DFT results

According to RPBE ΔSCF on r2SCAN+rVV10 geometries, a surface Rh atom (bonded to 9 Rh, and to Cl and W of the adsorbate; 0.1 Å above the adsorbate-free surface's top heavy atom; one of 2 alike) beside the adsorbed product of the step WCl5 → WCl4* + Cl* on bare Rh(111) slab (θ = 1.01 nm⁻²) (remark: its lab check passed, but had no case like this; the product may have lower forms) has a Rh 3d5/2 core-level binding energy relative to EF (calibrated against one experimental peak) of 306.99 eV and a rhodium 3d5/2 core-electron binding energy shift (ΔCEBE) from the same level in the substrate of -0.23 eV.